Calculated properties

Mo-substitutional Cu in freestanding ML 2H-MoSe2; r2SCAN+rVV10; most stable charge with Fermi level in mid gap: 0.00 e
WSe2 (2H, freestanding monolayer, 2% biaxial tension) with C in place of one Se atom; DFT-HSE06; most stable charge with Fermi level in mid gap: 0.00 e; highest stable charge: 0.00 e; lowest stable charge: -1 e
Fe-doped 2H-MoS2 monolayer (free-standing) with Fe replacing Mo and a neighbouring adsorbed H atom; DFT-HSE06; most stable charge with Fermi level in mid gap: 0.00 e; highest stable charge: 1 e; lowest stable charge: -1 e
2H-WS2 (monolayer, free-standing), defect: CN_S; r2SCAN+rVV10; most stable charge with Fermi level in mid gap: 0.00 e
Ti-doped 2H-MoTe2 monolayer (free-standing) with Ti replacing Mo and a neighbouring adsorbed H atom; DFT-HSE06; most stable charge with Fermi level in mid gap: -1 e; highest stable charge: 0.00 e; lowest stable charge: -1 e
Co adatom defect in free-standing monolayer h-BN; rev-vdW-DF2; most stable charge with Fermi level in mid gap: 0.00 e
inner-site O_N defect in an isolated WSi2N4 monolayer; dielectric-dependent range-separated hybrid r2SCAN; most stable charge with Fermi level in mid gap: 1 e; highest stable charge: 1 e; lowest stable charge: -1 e
Cu on In's site in free-standing monolayer InSe; rev-vdW-DF2; most stable charge with Fermi level in mid gap: 0.00 e
CH on P's site in free-standing monolayer phosphorene; dielectric-dependent range-separated hybrid r2SCAN; most stable charge with Fermi level in mid gap: 0.00 e; only stable charge: 0.00 e